Simulation summary

[r2SCAN+rVV10] α-cristobalite SiO2(101) with 4.9 Cl per nm² and adsorbed NH2, not dissociated, surface concentration 0.61E14 cm-2 (remark: at best metastable, as a reacted form is lower in r2SCAN+rVV10): shortest interfacial N-Si bond, adsorbate N to substrate Si = 1.93 Å, largest change in N–H bond distance upon adsorption = -0.010 Å